Calculations on an unsupported 8-cation-layer (111) slab cleaved from ferroelectric o-ZrO2 (Pca21) (4 adsorbed H2O per face in a 46 Å² cell, negative face given 1 H⁺ taken from the positive face, polar direction c) with r2SCAN+rVV10 (remark: not checked against measurements) yield an effective coordination number in cation layer 7 (counted from the polarization's positive face) of 6.7 and an effective coordination number in cation layer 8 (counted from the polarization's positive face) of 6.7. With r2SCAN+rVV10, we obtain for a freestanding (0001)-oriented film of wurtzite AlN (P63mc, 7 cation layers thick) (pristine surface) (remark: not checked against measurements; it may have no barrier to the lower form; only metastable) an effective coordination number in cation layer 7 (counted from the polarization's positive face) of 3.8.